Formula	Method	Remark	Result
gas-phase oxidative addition Ir(EtCp) + NH3 → IrH(EtCp)(NH2)	PW6B95-D3(BJ)//ωB97X-D3(BJ)	the same calculation in ωB97M-V missed its lab check on activation energies; strong spin-orbit coupling is left out	ΔH‡ (298 K, triplet path, vs. separated reactants) -69.1 kJ/mol
gas-phase reaction Al(CH₃)₂Cl + HCOOH → Al(HCOO)(CH₃)₂ + HCl	CCSD(T)//ωB97X-D3(BJ)	the same calculation in ωB97M-V missed its lab check on activation energies	298 K activation enthalpy for the singlet channel measured from the separated-reactant asymptote -18.3 kJ/mol
gas-phase reaction AlCl2(O2CH) → AlHCl2 + CO2	CCSD(T)//PBE0-D3(BJ)	not checked against measurements	ΔH‡_298K for a single step 193.6 kJ/mol
gas-phase reaction SiHMe(OEt)2 → SiHMe(OH)(OEt) + C2H4	ωB97M(2)//PBE0-D3(BJ)	not checked against measurements	ΔH‡_298K for a single step 263.6 kJ/mol
the gas-phase reaction AlH3 + H2O → AlH2(OH) + H2	ωB97M(2)//PBE0-D3(BJ)	not checked against measurements; the reactants first form a complex; the barrier from the reactants' complex may be much higher	ΔH^‡ at 298 K for one step, referenced to isolated reactants -19.0 kJ/mol
bimolecular gas-phase abstraction step OH + SiH₃N(CH₃)₂ → H₂O + SiH₂N(CH₃)₂	CCSD(T)//ωB97X-D3(BJ)	the same calculation in ωB97M-V missed its lab check on activation energies	activation enthalpy ΔH‡ at 298 K for the doublet pathway from isolated reactants -1.5 kJ/mol
gas-phase reaction Si5H12 + HF → Si(SiH3)3F + SiH4	r2SCAN-D4//PBE0-D3(BJ)	not checked against measurements; the barrier from the reactants' complex may be much higher	ΔH^‡ at 298 K for one step, referenced to isolated reactants 144.4 kJ/mol
the gas-phase reaction VO(OiPr)3 → VO(OH)(OiPr)2 + propene	ωB97M(2)//PBE0-D3(BJ)	not checked against measurements	ΔH‡_298K for a single step 242.0 kJ/mol